{"compound": "reaction of MoOF4 with CH3OH to form MoO(CH3O)F3 and HF in the gas phase", "method": "CCSD(T)//ωB97X-D3(BJ)", "remark": "the same calculation in ωB97M-V missed its lab check on transition metals' reaction enthalpies", "molar reaction enthalpy ΔrH at T = 298 K [kJ/mol]": -14.8}
{"compound": "gas-phase ligand exchange MoH2Cp2 + Al(CH3)3 → MoH(CH3)Cp2 + AlH(CH3)2", "method": "PW6B95-D3(BJ)//ωB97X-D3(BJ)", "remark": "not checked against measurements", "molar reaction enthalpy ΔrH at T = 298 K [kJ/mol]": 80.1}